DFT results

Calculations on the reaction GeH4(g) + H* → GeH3* + H2(g) (exchange with a surface group; the molecule's Ge atom gives one of its own H atoms to the leaving group, and takes the surface's) at a surface Si atom at a step's edge on hydrogen-covered silicon (001)-2×1 surface containing nonrebonded SB steps (periodic surface cell, 4.73 nm²) with RPBE//r²SCAN+rVV10 (remark: not checked against measurements) yield an adsorption energy before reaction (negative if bound) of 0.18 eV, an E(separated products) − E(separated reactants) of 0.24 eV, a pre-desorption reaction energy, from separated reactants to adsorbed products of 0.24 eV and an E<sub>des</sub> of the gaseous product of -0.01 eV. With RPBE//r²SCAN+rVV10, we obtain for the reaction O-Zr(NMe2)3* + H → O-Zr(NMe2)2(NMeCH2)* + H2 (hydrogen abstraction by a radical; following O-H* + Zr(NMe2)4 → O-Zr(NMe2)3* + HNMe2; the grafted Zr is bonded to one O and one OH of the surface) on α-cristobalite SiO<sub>2</sub>(101) with single silanols (one OH per surface Si) at 4.9 per nm² (periodic surface cell, 1.63 nm²) (remark: not checked against measurements) an adsorption energy before reaction (negative if bound) of 0.05 eV, an E(separated products) − E(separated reactants) of -0.81 eV, a pre-desorption reaction energy, from separated reactants to adsorbed products of -0.76 eV and an E<sub>des</sub> of the gaseous product of -0.05 eV.